When F2O4Ru2V (Cmmm) is calculated with r²SCAN+U, the enthalpy of formation is -1.83 eV per atom.

We ran r²SCAN+rVV10 on FO3Sn2Y (Imm2) and found that its density is 6.02 g/cc, its energy above the lowest-energy combination of other phases is 122 meV atom⁻¹ and its cohesive energy of the solid is 5.51 eV per atom.

We ran HSE06 hybrid DFT on F6FeMo (P2/c) and found that its atomic volume is 18.9 A^3/atom.

We ran r²SCAN+rVV10 on YSn2TaN4 (Pbca) and found that its net spin moment is 0.00 μ_B/atom.

When the (001) surface of NaCdAs (P4/nmm) is calculated with r2SCAN meta-GGA, the γ_surf is 0.27 J/m2.

We ran r2SCAN meta-GGA on a (0001)-oriented Al2MnScSi2 surface (P6_3/mmc) and found that its γ_surf is 1.50 J/m2.

We ran r2SCAN meta-GGA on AlCdF7Sr (C2/m) and found that its atomic volume is 12.6 A^3/atom.

We ran r²SCAN+rVV10 on Ni4PSe4Y (P3m1) (remark: the magnetic order is undecided) and found that its largest atom-resolved magnetic moment is 1.16 μ_B, its magnetization is 0.08 T and its abs(P(EF)) is 13 %.

When BaPdIn4 (Cmcm) is calculated with the RPA on formation and cohesion (on r²SCAN's orbitals) (remark: from fcc In), the formation energy E_f at the RPA level is -0.52 eV per atom.

We ran r²SCAN+rVV10 on Al2HfS5 (R3m) and found that its atomic volume is 20.8 A^3/atom.

We ran r2SCAN meta-GGA on CaGeO4 (P2/c) and found that its enthalpy of formation is -1.88 eV per atom.

When Cs2BiCu3S4 (P21/m) is calculated with r²SCANh, the calculated E_gap is 1.37 eV.